First-principles data

We ran optB88-vdW//rev-vdW-DF2 on the reaction SiClI2* → SiClI* + I* on Si/Ti-terminated Ti5Si3(0001) (remark: the same calculation in rev-vdW-DF2 missed its lab check; the program warned about an electronic state) and found that its energy barrier for the surface reaction from the adsorbed initial state is 0.56 eV.